| Crystal | Space group | Case | Theory | Density of electronic states g(E) within roughly 0.2 eV on either side of the Fermi level [states/eV per atom] | Average band velocity magnitude at E$_{F}$ [10⁵ m/s] |
|---|---|---|---|---|---|
| NaMoO$_{2}$ (sodium molybdenum oxide) | R-3m, rhombohedral | - | PBE | 0.263 | 6.321 |
| Zr$_{2}$PtAg intermetallic | P4/mmm, tetragonal | keeping the Zr$_{2}$PtCu lattice | revPBE | 0.940 | 4.155 |